{"compound": "Co8Ti", "space_group": "I4/mmm, no. 139", "system": "-2.4% uniaxial strain parallel to [001]", "method": "r2SCAN", "remark": "doubtful", "electronic DOS in a window of about ±0.2 eV centered on the Fermi energy [states/eV per atom]": 0.807, "spin polarisation near the Fermi level [%]": -73.01, "maximum atom-resolved spin moment [μ_B]": 1.680}
{"compound": "In2B2PAs3", "space_group": "Cm, no. 8", "system": "+0.75% (010) biaxial strain", "method": "GAM", "theoretical electronic band gap [eV]": 0.00}
{"compound": "PtSr2Ge", "space_group": "R3m, no. 160", "method": "PBEsol", "remark": "without LO-TO splitting", "maximum zone-center phonon frequency (no LO-TO splitting) [1/cm]": 199}
{"compound": "Sn4NiPd", "space_group": "P4/mmm, no. 123", "system": "+0.75% uniaxial strain parallel to [001]", "method": "r2SCAN", "⟨ε⊥⟩ [%]": -0.232}
{"compound": "C10H24P2O4", "space_group": "C2/m", "system": "+2% uniaxial strain along [001], other dimensions held", "method": "rVV10", "average electron effective mass [m_0]": 2.01}
{"compound": "Au2Mg3", "space_group": "R-3m", "method": "SevenNet-l3i5 (machine-learned potential)", "lowest zone-centre optic mode frequency (negative when imaginary) [1/cm]": 47.49}
{"compound": "Ta3Zr3Si4", "space_group": "Amm2, no. 38", "method": "PBEsol", "theoretical electronic band gap [eV]": 0.00}
{"compound": "Cd2PtY3", "space_group": "P-3m1, no. 164", "method": "PBEsol", "cell volume per atom [Å^3/atom]": 23.2}
{"compound": "In3Te", "space_group": "Imm2, no. 44", "method": "HSE06", "electronic DOS in a window of about ±0.2 eV centered on the Fermi energy [states/eV per atom]": 0.247, "mean Fermi velocity ⟨vF⟩ [10⁵ m/s]": 10.61}
{"compound": "Y4Ru4Ga", "space_group": "C2/m", "method": "HSE06", "theoretical electronic band gap [eV]": 0.00}
{"compound": "C4N5S3", "space_group": "P-1, no. 2", "system": "under 4 GPa", "method": "TM", "electronic DOS in a window of about ±0.4 eV centered on the Fermi energy [states/eV per atom]": 0.150}
{"compound": "ZnPt6Co4Fe", "space_group": "Pmm2, no. 25", "method": "SevenNet-l3i5 (machine-learned potential)", "cell volume per atom [Å^3/atom]": 13.6}
{"compound": "Bi4Se3", "space_group": "C2/m", "method": "PBEsol", "Bi-site bond distance averaged over the first neighbor shell [angstrom]": 2.984}
{"compound": "Ti4Pd4Cu4Ga2AlIn", "space_group": "I-42m", "method": "PET-OMAD-S (machine-learned potential)", "isotropic shear modulus μ (Hill approximation) [GPa]": 40.28, "aggregate Young's modulus Y (VRH) [GPa]": 110.5, "elastic tensor component C11 [GPa]": 161.5, "elastic tensor component C12 [GPa]": 135.3, "elastic tensor component C13 [GPa]": 133.4, "elastic tensor component C33 [GPa]": 166.0}
{"compound": "Ir3NiSi2", "space_group": "Ibam", "method": "PBEsol", "cell volume per atom [Å^3/atom]": 14.1}
{"compound": "C22H18O2", "space_group": "P-1, no. 2", "system": "under 0.5 GPa", "method": "rVV10", "lowest zone-centre optic mode frequency (negative when imaginary) [1/cm]": 45.74}
{"compound": "V2NbTaO6", "space_group": "R3, no. 146", "system": "ferromagnetic (0001) planes stacked antiferromagnetically", "method": "rMS-RPBEl", "net magnetization [Bohr magnetons per atom]": 0.20}
{"compound": "Al6PtCo3Ru2", "space_group": "P4/mmm, no. 123", "method": "r2SCAN", "cell volume per atom [Å^3/atom]": 12.5}
{"compound": "AlFe2Mn", "space_group": "P4/mmm, no. 123", "method": "LDA", "elastic tensor component C12 [GPa]": 216.4, "elastic tensor component C13 [GPa]": 186.7, "elastic tensor component C33 [GPa]": 206.6, "elastic tensor component C44 [GPa]": 153.8, "maximum atom-resolved spin moment [μ_B]": 1.957, "magnetocrystalline anisotropy energy (positive for an easy axis) [meV/atom]": -0.022}
{"compound": "Ni3Se4", "space_group": "Fd-3m", "method": "r2SCAN", "electronic DOS in a window of about ±0.4 eV centered on the Fermi energy [states/eV per atom]": 0.604, "isotropic shear modulus μ (Hill approximation) [GPa]": 38.05, "aggregate Young's modulus Y (VRH) [GPa]": 101.8, "elastic tensor component C11 [GPa]": 154.7, "elastic tensor component C12 [GPa]": 80.09, "elastic tensor component C44 [GPa]": 38.54}
{"compound": "V2GaB", "space_group": "P63/mmc", "method": "PBEsol", "lowest zone-centre optic mode frequency (negative when imaginary) [1/cm]": 99.95}
{"compound": "Ga4AuPt3Sr2", "space_group": "P-4m2, no. 115", "system": "fixed Sr2Pt3AuSn4 cell", "method": "r2SCAN", "average nearest-neighbor distance ⟨dNN⟩ [angstrom]": 2.842, "Ga-site bond distance averaged over the first neighbor shell [angstrom]": 2.686}
{"compound": "ZrAl2BaO6", "space_group": "P4/mmm, no. 123", "method": "r2SCAN", "directionally averaged hole effective mass (harmonic mean) [m_0]": 1.873}
{"compound": "diiron silicide (Fe2Si)", "space_group": "P-62m, no. 189", "method": "r2SCAN", "net magnetization [Bohr magnetons per atom]": 1.47}
{"compound": "Al3CuP2Se2", "space_group": "P-4m2, no. 115", "method": "vdW-DF-cx", "average electron effective mass [m_0]": 0.40}
{"compound": "CdIr2Sc", "space_group": "Fm-3m, no. 225", "method": "PET-MAD-S 1.6 (machine-learned potential)", "longitudinal acoustic velocity (polycrystalline average) [km s⁻¹]": 4.534, "polycrystalline transverse sound velocity [km s⁻¹]": 2.423, "Debye temperature ΘD from the average sound velocity [K]": 316.5}
{"compound": "VAuO3", "space_group": "R-3, no. 148", "method": "EV93", "remark": "doubtful", "average high-frequency dielectric constant": 10.11, "long-wavelength index of refraction (isotropic average)": 3.180}
{"compound": "NiIr2", "space_group": "P-3m1, no. 164", "system": "-1.5% (11-20) biaxial strain", "method": "N12", "cell volume per atom [Å^3/atom]": 12.8}
{"compound": "AgHg2GaS4", "space_group": "I-42m", "method": "r2SCAN", "lowest zone-centre optic mode frequency (negative when imaginary) [1/cm]": 23.47}
{"compound": "Pb7SnTe8", "space_group": "Fm-3m", "method": "SOGGA", "cell volume per atom [Å^3/atom]": 32.6}
{"compound": "TaV5Nb", "space_group": "P-1", "system": "at 10 GPa", "method": "r2SCAN", "cell parameter a [angstrom]": 5.279, "b lattice parameter [angstrom]": 6.744, "c-axis lattice parameter [angstrom]": 6.801, "D_calc [g/cc]": 8.953, "average nearest-neighbor distance ⟨dNN⟩ [angstrom]": 2.516, "shortest bond length from V to its first coordination sphere [angstrom]": 2.459}
{"compound": "SnPbS2", "space_group": "Amm2, no. 38", "system": "fixed PbSnSe2 cell", "method": "v2-sregTM", "average electron effective mass [m_0]": 0.20}